DFT results

compound; symmetry; system; method; remark; result
Cd2AsBr; P3m1; (11-20) surface, 8.3 Å film; PBE+D3(BJ); doubtful: it includes the strain energy of another functional's geometry; specific surface energy 0.4 J m-2
trigonal AlGa5N6 (10-10); P31m, trigonal; 14.4 Å film; HSE06@PBE; -; calculated E_g 3.2 eV
monoclinic Pt2AuAg; C2/m, monoclinic; -; WC; doubtful; avg. Fermi velocity v_F 6.426 10⁵ m/s
Ru (0001); -; 10.7 Å film; EAM (force field); -; specific surface energy 3.0 J m-2